Simulation summary

## Zr<sub>3</sub>Se<sub>4</sub>Te<sub>2</sub> (C2/m)
r²SCAN+D3(BJ) results
volume per atom: 28 Å³/atom

## NiFe<sub>2</sub>Se<sub>4</sub> (C2/m)
PET-OMat-S (machine-learned potential) results
volume per atom: 17 Å³/atom